Computed values

solid Fe(C4H6)(CO)3 (C4H6 has SMILES C=CC=C), molecular crystal, space group P212121
functional: rev-vdW-DF2
remark: this method missed its lab check on differences between like compounds; melting and decomposition are ignored; this method overstates metal-organics' vapor pressures, on average over tenfold; this functional's sublimation energies depend on the pseudopotentials
log10 of the vapor pressure in Pa (-50 °C): -0.9
log10 of the vapor pressure in Pa (0 °C): 2.0
log10 of the vapor pressure in Pa (25 °C): 3.1
log10 of the vapor pressure in Pa (50 °C): 4.0
sublimation temperature at a vapor pressure of 1 Torr: 275 K

solid C3H6Cl6Si3 (SMILES Cl[Si]1(Cl)C[Si](Cl)(Cl)C[Si](Cl)(Cl)C1), molecular crystal, space group P-1, 2 formula units per primitive cell
functional: r2SCAN-D4//rev-vdW-DF2
remark: the same calculation in rev-vdW-DF2 missed its lab check on differences between like compounds; melting and decomposition are ignored
log10 of the vapor pressure in Pa (25 °C): 0.7
log10 of the vapor pressure in Pa (75 °C): 2.9
log10 of the vapor pressure in Pa (125 °C): 4.4
log10 of the vapor pressure in Pa (175 °C): 5.7
sublimation temperature at a vapor pressure of 1 Torr: 329 K

solid Zn(C8H14NO2)2 (C8H14NO2 has SMILES CCCN=C(C)C=C([O-])OC), molecular solid crystallizing in P1̄, primitive cell containing 2 formula units
functional: rev-vdW-DF2
remark: this method missed its lab check on differences between like compounds; melting and decomposition are ignored; this method overstates metal-organics' vapor pressures, on average over tenfold; this functional's sublimation energies depend on the pseudopotentials
log10 of the vapor pressure in Pa (25 °C): -5.9
log10 of the vapor pressure in Pa (125 °C): 0.4
log10 of the vapor pressure in Pa (175 °C): 2.4
log10 of the vapor pressure in Pa (225 °C): 4.1
sublimation temperature at a vapor pressure of 1 Torr: 440 K

GeCl₄ as a crystalline solid, molecular solid crystallizing in P21/c, primitive cell containing 4 formula units
functional: r2SCAN-D4//rev-vdW-DF2
remark: the same calculation in rev-vdW-DF2 missed its lab check on differences between like compounds; melting and decomposition are ignored
log10 of the vapor pressure in Pa (-100 °C): 0.6
log10 of the vapor pressure in Pa (-50 °C): 3.5
log10 of the vapor pressure in Pa (0 °C): 5.2
log10 of the vapor pressure in Pa (25 °C): 5.9
sublimation temperature at a vapor pressure of 1 Torr: 196 K

Mn₂(CO)₁₀ as a crystalline solid, molecular solid crystallizing in C2/c, primitive cell containing 2 formula units
functional: r2SCAN+rVV10//rev-vdW-DF2
remark: the same calculation in rev-vdW-DF2 missed its lab check on differences between like compounds; melting and decomposition are ignored
log10 of the vapor pressure in Pa (-50 °C): -5.4
log10 of the vapor pressure in Pa (0 °C): -1.3
log10 of the vapor pressure in Pa (25 °C): 0.2
log10 of the vapor pressure in Pa (50 °C): 1.4
sublimation temperature at a vapor pressure of 1 Torr: 338 K

solid Ga2(C4H7O3)2(Me)4 (C4H7O3 has SMILES COC(=O)C(C)[O-]), molecular solid crystallizing in P21/c, primitive cell containing 2 formula units
functional: rev-vdW-DF2
remark: this method missed its lab check on differences between like compounds; melting and decomposition are ignored; this method overstates metal-organics' vapor pressures, on average over tenfold; this functional's sublimation energies depend on the pseudopotentials
log10 of the vapor pressure in Pa (25 °C): -3.5
log10 of the vapor pressure in Pa (75 °C): -0.4
log10 of the vapor pressure in Pa (125 °C): 2.1
log10 of the vapor pressure in Pa (175 °C): 3.9
sublimation temperature at a vapor pressure of 1 Torr: 400 K

solid Si2H6S (SMILES [SiH3]S[SiH3]), molecular crystal, space group Pbcn, 8 formula units per primitive cell
functional: r2SCAN-D4//rev-vdW-DF2
remark: the same calculation in rev-vdW-DF2 missed its lab check on differences between like compounds; melting and decomposition are ignored
log10 of the vapor pressure in Pa (-100 °C): 1.2
log10 of the vapor pressure in Pa (-50 °C): 4.2
log10 of the vapor pressure in Pa (0 °C): 6.1
log10 of the vapor pressure in Pa (25 °C): 6.8
sublimation temperature at a vapor pressure of 1 Torr: 185 K

solid Fe(PH3)(CO)4, molecular crystal, space group Cc, 2 formula units per primitive cell
functional: PBE0-D4//rev-vdW-DF2
remark: the same calculation in rev-vdW-DF2 missed its lab check on differences between like compounds; melting and decomposition are ignored; this method overstates metal-organics' vapor pressures, on average over tenfold
log10 of the vapor pressure in Pa (-50 °C): -1.9
log10 of the vapor pressure in Pa (0 °C): 1.3
log10 of the vapor pressure in Pa (25 °C): 2.5
log10 of the vapor pressure in Pa (50 °C): 3.5
sublimation temperature at a vapor pressure of 1 Torr: 289 K

solid Al(C2H6Te)Br3 (C2H6Te has SMILES C[Te]C), molecular crystal, space group Pbcm, 4 formula units per primitive cell
functional: r2SCAN-D4//rev-vdW-DF2
remark: the same calculation in rev-vdW-DF2 missed its lab check on differences between like compounds; melting and decomposition are ignored; this method overstates metal-organics' vapor pressures, on average over tenfold
log10 of the vapor pressure in Pa (25 °C): 0.1
log10 of the vapor pressure in Pa (75 °C): 2.4
log10 of the vapor pressure in Pa (125 °C): 4.1
log10 of the vapor pressure in Pa (175 °C): 5.4
sublimation temperature at a vapor pressure of 1 Torr: 342 K

solid Cu(C4H2Cl6N3)2 (C4H2Cl6N3 has SMILES N=C(N=C([NH-])C(Cl)(Cl)Cl)C(Cl)(Cl)Cl), 1 formula unit per primitive cell of the P1̄ molecular crystal
functional: r2SCAN+rVV10//rev-vdW-DF2
remark: the same calculation in rev-vdW-DF2 missed its lab check on differences between like compounds; melting and decomposition are ignored; a very soft mode may overstate the entropy and pressure
log10 of the vapor pressure in Pa (25 °C): -12.2
log10 of the vapor pressure in Pa (200 °C): -0.6
log10 of the vapor pressure in Pa (250 °C): 1.2
log10 of the vapor pressure in Pa (300 °C): 2.8
sublimation temperature at a vapor pressure of 1 Torr: 551 K

Si₂I₆ as a crystalline solid, 1 formula unit per primitive cell of the R3̄ molecular crystal
functional: rev-vdW-DF2
remark: this method missed its lab check on differences between like compounds; melting and decomposition are ignored; this functional's sublimation energies depend on the pseudopotentials
log10 of the vapor pressure in Pa (25 °C): -4.7
log10 of the vapor pressure in Pa (125 °C): 0.2
log10 of the vapor pressure in Pa (175 °C): 1.9
log10 of the vapor pressure in Pa (225 °C): 3.2
sublimation temperature at a vapor pressure of 1 Torr: 457 K

solid Tl(Me)3, molecular crystal, space group P-1
functional: r2SCAN-D4//rev-vdW-DF2
remark: the same calculation in rev-vdW-DF2 missed its lab check on differences between like compounds; melting and decomposition are ignored; this method overstates metal-organics' vapor pressures, on average over tenfold
log10 of the vapor pressure in Pa (-75 °C): -1.8
log10 of the vapor pressure in Pa (-25 °C): 1.6
log10 of the vapor pressure in Pa (25 °C): 3.8
sublimation temperature at a vapor pressure of 1 Torr: 259 K

Sn(NO₃)₄ as a crystalline solid, molecular solid crystallizing in P21/c, primitive cell containing 4 formula units
functional: PBE0-D4//rev-vdW-DF2
remark: the same calculation in rev-vdW-DF2 missed its lab check on differences between like compounds; melting and decomposition are ignored
log10 of the vapor pressure in Pa (-25 °C): 0.4
log10 of the vapor pressure in Pa (25 °C): 3.0
log10 of the vapor pressure in Pa (75 °C): 4.8
sublimation temperature at a vapor pressure of 1 Torr: 279 K

Ru₃(CO)₁₂ as a crystalline solid, molecular solid crystallizing in P21/c, primitive cell containing 4 formula units
functional: PBE0-D4//rev-vdW-DF2
remark: the same calculation in rev-vdW-DF2 missed its lab check on differences between like compounds; melting and decomposition are ignored; this method overstates metal-organics' vapor pressures, on average over tenfold
log10 of the vapor pressure in Pa (0 °C): -2.6
log10 of the vapor pressure in Pa (25 °C): -0.8
log10 of the vapor pressure in Pa (50 °C): 0.7
log10 of the vapor pressure in Pa (100 °C): 3.2
sublimation temperature at a vapor pressure of 1 Torr: 350 K

solid Ga2(C11H24Te2)Cl6 (C11H24Te2 has SMILES CC(C)(C)[Te]CCC[Te]C(C)(C)C), molecular solid crystallizing in P1̄, primitive cell containing 2 formula units
functional: r2SCAN+rVV10//rev-vdW-DF2
remark: the same calculation in rev-vdW-DF2 missed its lab check on differences between like compounds; melting and decomposition are ignored
log10 of the vapor pressure in Pa (25 °C): -15.2
log10 of the vapor pressure in Pa (275 °C): 0.1
log10 of the vapor pressure in Pa (325 °C): 1.7
log10 of the vapor pressure in Pa (375 °C): 2.9
sublimation temperature at a vapor pressure of 1 Torr: 616 K

solid Cd2(S2CNEt2)4, molecular solid crystallizing in P21/c, primitive cell containing 2 formula units
functional: rev-vdW-DF2
remark: this method missed its lab check on differences between like compounds; melting and decomposition are ignored; this method overstates metal-organics' vapor pressures, on average over tenfold; this functional's sublimation energies depend on the pseudopotentials
log10 of the vapor pressure in Pa (25 °C): -10.5
log10 of the vapor pressure in Pa (200 °C): 0.2
log10 of the vapor pressure in Pa (250 °C): 1.9
log10 of the vapor pressure in Pa (300 °C): 3.3
sublimation temperature at a vapor pressure of 1 Torr: 532 K